First-principles data

MnAl30SiO48 (space group P1) by DFT-HSE06 => calculated E$_{g}$ 5.0 eV
wurtzite InSb by r²SCAN+rVV10 => calculated E$_{g}$ 0.1 eV [measured: InSb (sphalerite, F-43m): band gap = 0.18 eV (at Γ)]